First-principles data

We ran r2SCAN+rVV10 on InGeTe2 (space group #14) and found that its magnetic moment per atom is 0.00 μB per atom.
When Th2Bi3Te (space group #99) is calculated with r2SCAN+rVV10, the magnetic moment per atom is 0.00 μB per atom.
When ScZr2 (space group #194) is calculated with r2SCAN meta-GGA (remark: the magnetic order is undecided), the magnetic moment per atom is 0.05 μB per atom.
We ran r2SCAN+D4 on CdS (cadmium sulfide) (space group #194) and found that its magnetic moment per atom is 0.00 μB per atom.
We ran r2SCAN+rVV10 on KBeAs (space group P63/mmc) and found that its magnetic moment per atom is 0.00 μB per atom.
When LiCa2Mg3 (space group R-3m) is calculated with r2SCAN meta-GGA, the magnetic moment per atom is 0.00 μB per atom.
We ran r2SCAN+U on Nb3V2O6 (space group #146) and found that its magnetic moment per atom is 0.00 μB per atom.
When InMoN2 (space group #156) is calculated with r2SCAN meta-GGA, the magnetic moment per atom is 0.00 μB per atom.
When SiS2 (silicon disulfide) (space group #33) is calculated with r2SCAN+rVV10, the magnetic moment per atom is 0.00 μB per atom.
We ran r2SCAN+U on orthorhombic I titanium dioxide and found that its magnetic moment per atom is 0.00 μB per atom.
When BiSnTe (space group #164) is calculated with r2SCAN meta-GGA, the magnetic moment per atom is 0.00 μB per atom.
We ran r2SCAN meta-GGA on Zn3AsS2 (space group #44) and found that its magnetic moment per atom is 0.00 μB per atom.